[HSE] tetragonal (P42/nmc) Hf0.5Zr0.5O2 co-doped with 3.12 at.% Sr and 6.25 at.% Ta (cation basis), cell and ions relaxed to zero stress, single Zr15Hf14Ta2SrO64 SQS cell (remark: not checked against measurements; the tetragonal cell is distorted, and is tetragonal only on average): tr(ε_∞)/3 = 4.60